Simulation summary

Crystal & Symmetry & Functional & Result \\
\hline
NASICON-type silver zirconium phosphate & - & DFT (r2SCAN) & mh* (ab plane) 6.9 mₑ; c-axis hole mass mh,c 2.8 mₑ \\
NaLiWS4 & Cmcm & r²SCAN+rVV10 & hole mass along the a-axis 1.2 mₑ; hole effective mass along [010] 1.3 mₑ; c-axis hole mass mh,c 1.6 mₑ \\